DFT results

formula, space group, case, method, result
GdCuIn, P-62m, (21-31) surface, r2SCAN, specific surface energy 1.24 J/m^2
ordered GaAs0.25P0.75(124) surface, "Amm2, No. 38", -, r2SCAN+rVV10, specific surface energy 1.00 J/m^2
Sc3Rh2Ga9(011) surface, "Immm, No. 71", -, r2SCAN, specific surface energy 1.31 J/m^2
Hf2ZrN4, "Cmcm, No. 63", -, r2SCAN, average volume per atom 12.0 Å3/atom